Na2TcI6 in R-3 was studied in r2SCAN+rVV10, where its density-of-states mass of conduction electrons equals 4.2 mₑ, its effective DOS Nc (T = 300 K) equals 2.2e+20 cm^-3, its ΔE to next CB (same spin) equals 0.02 eV, its effective hole mass equals 0.99 mₑ, its mdh* equals 1.1 mₑ and its NV (300 K) equals 2.8e+19 cm^-3. CaAlCmO4 in I4mm was studied in DFT-r2SCAN, where its volume equals 12 Å3/atom. Within DFT-r2SCAN, YSn in Cmcm is found to have a density of electronic states at εF of 0.48 per eV per atom. Cr3GeN in P-421m was studied in DFT-r2SCAN, where its second-order elastic constant C11 equals 195 GPa, its second-order elastic constant C12 equals 83.5 GPa, its second-order elastic constant C13 equals 83.0 GPa, its second-order elastic constant C33 equals 255 GPa, its second-order elastic constant C44 equals 52.9 GPa and its second-order elastic constant C66 equals 99.1 GPa. Ag8Sn3 in C2/m was studied in DFT-r2SCAN, where its ρ × λ (worst axis) equals 20.1 ×10⁻¹⁶ Ω m². K3TlCr2O8 in P-3m1 was studied in DFT-r2SCAN, where its occupation n_3p per K atom equals 6.0, its DOS-weighted average of E − E_VBM over occupied K 3p states equals -11.97 eV, its occupation n_6s per Tl atom equals 1.8, its DOS-weighted average of E − E_VBM over occupied Tl 6s states equals -2.63 eV, its occupation n_6p per Tl atom equals 0.5 and its DOS-weighted average of E − E_VBM over occupied Tl 6p states equals -3.34 eV. Within DFT-r2SCAN, CaMg2S3 in P-3m1 is found to have an in-plane electron effective mass m*ab of 0.49 mₑ and an effective mass of electrons along the crystallographic c axis of 0.58 mₑ. RbZn4As3 in P4/mmm was studied in DFT-r2SCAN, where its magnitude of CQ(Zn) equals 14.6 MHz and its highest Zn NQR frequency equals 4.13 MHz. Within DFT-r2SCAN, Y2RuPt3Al4 in P-4m2 is found to have an interband imaginary permittivity ε″ at 0.5 eV of 82, an interband imaginary permittivity ε″ at 0.75 eV of 34, an interband imaginary permittivity ε″ at 1 eV of 35, an interband imaginary permittivity ε″ at 1.25 eV of 25, an interband imaginary permittivity ε″ at 1.5 eV of 21 and an interband imaginary permittivity ε″ at 2 eV of 18. K2Sc2As2O in I4/mmm was studied in DFT-r2SCAN, where its enthalpy of formation equals -1.7 eV per atom. Sc2ZnS in Cmcm was studied in DFT-r2SCAN, where its nearest-neighbour Sc–S distance equals 2.52 Å and its shortest Zn–Zn distance equals 2.55 Å. Nb6GaC4 in Cmcm was studied in DFT-r2SCAN, where its elastic shear modulus equals 138 GPa, its E equals 346 GPa, its transverse contraction ratio equals 0.26, its density equals 7.85 g/cm³, its bulk modulus under hydrostatic loading equals 239 GPa and its universal anisotropy index A^U equals 0.27. Within DFT-r2SCAN, SrTi2F11 in P-1 is found to have a fractional change in magnetic moment per fractional change in volume of -0.06 and a bulk modulus under hydrostatic loading of 26.7 GPa. Nd2Tc2O7 in Fd-3m was studied in DFT-r2SCAN, where its second-order elastic constant C11 equals 305 GPa, its second-order elastic constant C12 equals 143 GPa and its second-order elastic constant C44 equals 104 GPa. Within DFT-r2SCAN, MnTh2N3 in Immm is found to have a highest spin moment in any atom-centred sphere of 2.39 μ_B. Within DFT-r2SCAN, YAu2InGa in P4/nmm is found to have an average interband contribution to Im(ε) in the 800–2500 nm range of 25. BaPtZnGa in R3m was studied in DFT-r2SCAN, where its volume equals 24 Å3/atom. LiCoP2O7 in P1 was studied in DFT-HSE06, where its max. abs. magnetic moment per Co atom (within atomic spheres) equals 3.17 μ_B and its max. abs. magnetic moment per O atom (within atomic spheres) equals 0.12 μ_B. Cs8PI5 in I-4 was studied in r2SCAN+rVV10, where its volume equals 49 Å3/atom. Within r2SCAN+rVV10, Sn2SbSe in P4mm is found to have a 5s-projected local density of states at the Fermi level per eV per tin atom of 0.087, a 5p-projected local density of states at the Fermi level per eV per tin atom of 0.16, a 5s-projected local density of states at the Fermi level per eV per antimony atom of 0.037, a 5p-projected local density of states at the Fermi level per eV per antimony atom of 0.36 and a 4p-projected local density of states at the Fermi level per eV per selenium atom of 0.086. La3NTeSe in P21/m was studied in r2SCAN+rVV10, where its plasma energy equals 1.45 eV, its root-mean-square Fermi velocity equals 2.71 ×10⁵ m/s, its ρ0λ product equals 67.8 ×10⁻¹⁶ Ω m², its ωp,min equals 1.12 eV, its maximum plasma energy ħω_p equals 1.77 eV and its product of resistivity and electron mean free path along the most favourable axis equals 47.4 ×10⁻¹⁶ Ω m². K2HgBrCl3 in R-3m was studied in r2SCAN+rVV10, where its occupation n_3p per K atom equals 6.0, its DOS-weighted average of E − E_VBM over occupied K 3p states equals -11.37 eV, its occupation n_5d per Hg atom equals 10, its DOS-weighted average of E − E_VBM over occupied Hg 5d states equals -4.96 eV, its occupation n_4p per Br atom equals 5.7 and its DOS-weighted average of E − E_VBM over occupied Br 4p states equals -0.55 eV. Y3MgGa in Cmcm was studied in DFT-r2SCAN, where its enthalpy of formation equals -0.3 eV per atom. Within r2SCAN+U, Fe7Ti5O18 in P1 is found to have an occupation n_3d per Fe atom of 6.0, a DOS-weighted average of E − E_VBM over occupied Fe 3d states of -4.48 eV, an occupation n_3d per Ti atom of 1.9, a DOS-weighted average of E − E_VBM over occupied Ti 3d states of -4.86 eV, an occupation n_2p per O atom of 5.1 and a DOS-weighted average of E − E_VBM over occupied O 2p states of -4.31 eV.